Simulation summary

Q: What does r2SCAN+rVV10 give for a surface Zn atom (bonded to H and 3 O; 3.4 Å below the adsorbate-free surface's top heavy atom) beside intact adsorbed SiHCl3 on amorphous InGaZnO4 with 6.9 OH per nm² (coverage 0.86 per nm²) (remark: one small patch, and a learned potential made the glass; the surface is metastable, as it has a lower form; at best metastable, as a reacted form is lower; a bond of the surface opens)?
A: The Zn-H bond distance is 1.72 Å, the smallest bond length d(Zn–O) is 1.88 Å and the largest bond length d(Zn–O) is 2.06 Å.